First-principles data

compound; symmetry; theory; size of the Ir NMR quadrupolar coupling CQ [MHz]; highest-frequency Ir NQR line [MHz]
IrCu3La6Sr2O16; #12; r²SCAN+U; 403; 205